Calculated properties

Task: estimate the PBEsol result for Ba2SiSe2S2 (space group P21/m).
Answer: mean atomic volume 27 Å³/atom

Q: What does r2SCAN+rVV10 give for a neutral H interstitial in BaZrSiO5 (space group C2/c) (32-atom cell)?
A: The total spin magnetic moment of the cell is 1 μ_B.

Q: What does Stillinger-Weber (force field) give for Cd6ZnHg3Se2Te8 (space group Pm)?
A: The polycrystalline shear wave velocity is 1.733 km s⁻¹ and the Debye characteristic temperature from elastic data is 181.8 K.

Q: What does PBEsol+SOC give for a Fe substitutional on Si (Fe_Si) in akimotoite (magnesium metasilicate) (space group R-3) (Fe doping level: 25%)?
A: The total spin magnetic moment of the cell is 2.001 μ_B, the maximum local spin moment is 1.731 μ_B and the highest atom-resolved orbital moment mL in absolute value is 0.099 μ_B.

Q: What does HSE06 give for AgCu4 (space group P4/nmm) (remark: doubtful: it includes the strain energy of another functional's geometry)?
A: The formation energy from the elements is 0.1 eV per atom.

Task: estimate the PBEsol result for Y5Ru2O12 (space group C2/m).
Answer: calculated band gap 0.0 eV

Q: What does r2SCAN give for a neutral Ag vacancy defect (Vac_Ag) in Mg4La2PtAg (space group Amm2) (32-atom simulation cell, with respect to the elemental phases)?
A: The formation energy is 1.1 eV.

Q: What does HSE06 give for the (100) facet of SrCl4 (space group P-1) (5.1 Å thin film)?
A: The calculated lowest direct bandgap is 4.512 eV.

Q: What does MACE-MPA-0 (machine-learned potential) give for LaRuCoB2 (space group I-4m2)?
A: The G_Hill is 49.86 GPa, the VRH-averaged elastic modulus E is 127.8 GPa, the C11 is 201.7 GPa, the C12 is 34.32 GPa, the C13 is 64.98 GPa and the C33 is 147.6 GPa.

Task: estimate the PBEsol result for Co2Ni2Cu (space group P-3m1).
Answer: mean density of states in a window of roughly ±0.4 eV centred on EF 0.959 states/eV per atom, spin polarisation of the electronic states near the Fermi level -51.16 % and maximum local spin moment 1.658 μ_B

Task: estimate the r2SCAN+rVV10 result for the (100) facet of nickel tantalate (space group P42/mnm) (9.5 Å thin film).
Answer: surface formation energy 1.6 J m-2

Q: What does HSE06 give for an atomically thin sheet of Hf3Ti2S4Se6?
A: The E_vac − E_CBM is 5.2 eV.